Calculated properties

PBE gives trigonal SnZrTe₄ (P3m1) a DOS within ~0.2 eV of E_F of 0.406 states/eV per atom.
r2SCAN predicts that VNbSi4 (C2/m) (remark: doubtful: the average over energy may be far from the value at the Fermi level itself, and can even change the other way) has a DOS within ~0.2 eV of E_F of 0.335 states/eV per atom.
PBE predicts that orthorhombic TaZrSi₂ (Pmm2) has a DOS within ~0.2 eV of E_F of 0.528 states/eV per atom and an average Fermi velocity of 5.642 10⁵ m/s.
PBEsol predicts that CoNi2Cu (P2/m) (-2.4% uniaxial strain along [010], other dimensions held) has a DOS within ~0.2 eV of E_F of 1.274 states/eV per atom, an average Fermi velocity of 2.436 10⁵ m/s, a DOS spin polarization near E_F of -70.60 %, a highest spin moment of any atom of 1.601 μB, a strain energy of 7.973 meV/atom and a tension-positive uniaxial stress of -10.34 GPa.
PBEsol predicts that hexagonal NiPtRu₆ (P6̄m2) has a DOS within ~0.2 eV of E_F of 1.189 states/eV per atom.
LDA gives LaNiSi (I41md) (-3% biaxial strain in the (001) plane) a DOS within ~0.2 eV of E_F of 0.760 states/eV per atom, a strain energy of 17.56 meV/atom and a mean biaxial stress (tension positive) of -4.648 GPa.
SCAN gives rhombohedral CoFeSi₄ (R3̄m) a DOS within ~0.2 eV of E_F of 0.560 states/eV per atom.
r2SCAN predicts that orthorhombic NiSi (Pnma) (uniaxially strained by +2.4% along [001]) has a DOS within ~0.2 eV of E_F of 0.284 states/eV per atom, a strain energy of 2.447 meV/atom and a tension-positive uniaxial stress of 3.007 GPa.